Computed values

rev-vdW-DF2 predicts that triclinic MoOICl3 [P1] (remark: doubtful: the cell and its end members may not have kept one structure) has a mixing energy relative to MoOCl4 and MoOI4 in the I4 structure of 8.957 meV per atom.
rev-vdW-DF2 predicts that triclinic MoOI2Cl2 [P1] (remark: doubtful: the cell and its end members may not have kept one structure) has a mixing energy relative to MoOCl4 and MoOI4 in the I4 structure of 1.215 meV per atom.
r2SCAN+rVV10 gives triclinic Mo2O2ICl7 [P1] (remark: doubtful: the cell and its end members may not have kept one structure) a mixing energy relative to MoOCl4 and MoOI4 in the I4 structure of 6.026 meV per atom.
PET-MAD-S 1.6 (machine-learned potential) gives triclinic Mo2O2I7Cl [P1] (remark: doubtful: it includes the strain energy of another functional's geometry) a mixing energy relative to MoOCl4 and MoOI4 in the I4 structure of 3.446 meV per atom.